compound; space group; case; functional; remark; result; experiment
Co1 Fe4; #166; -; PBEsol; -; magnetic moment 2.36 μB/atom; -
Ge1 Hf1 N8 Si4; #82; H_i× defect, 28-site supercell; PBEsol; -; "calculated widest gap near the Fermi level 1.441 eV; calculated gap between filled and empty levels 0.000 eV"; -
In1 Sb1 Te3; #160; -; PBE+D3(BJ); -; formation energy -0.19 eV/atom; -
Fe3 Ge1 Hf3 Pb2; #174; -; MS2; -; magnetic moment 0.54 μB/atom; -
Ca1 Ni1 P2 Zn1; #119; -; PBE; -; density of states within about 0.4 eV of the Fermi level 0.416 states/eV per atom; -
Ge1 O16 Si6 Sn1; #5; V_O× defect (site 4 of 8), supercell size: 24 atoms, reference: pure elements; LDA; doubtful: it includes the strain energy of another functional's geometry; formation energy 3.79 eV; -
CdZnO2; P3m1; under -2.4% of biaxial strain in the (0001) plane (on the ordered crystal's own axes); HSE06; -; "calculated widest gap near the Fermi level 1.411 eV; calculated gap between filled and empty levels 1.411 eV"; -
ordered Ga0.5Al0.5Te; -; free-standing 2D crystal; HSE06@PBE; -; calculated band gap 2.42 eV; -
tetragonal tungsten disilicide; #139; (001) slab, 15.6 Å slab; WC; -; density of states within about 0.2 eV of the Fermi level 0.393 states/eV per atom; -
8H-SiC; P63mc; Al substituting for Si (site 1 of 4), 12.5% Al; PBE+D3; -; "calculated widest gap near the Fermi level 0.802 eV; calculated gap between filled and empty levels 0.000 eV"; undoped SiC (8H, P63mc): band gap 2.86 eV (indirect, exciton gap)
gamma-silicon nitride; #227; V_N× defect, 28-site supercell; r2SCAN; doubtful; "net spin moment of the cell 0.499 μB; largest spin moment on one atom 0.106 μB"; -
C1 N2 Ta3; #38; -; PBE; -; "lattice constant a 2.933 Å; lattice constant b 9.221 Å; lattice constant c 5.215 Å; density 13.73 g/cm³; mean distance to the nearest neighbour 2.100 Å; shortest distance between two atoms 2.046 Å"; -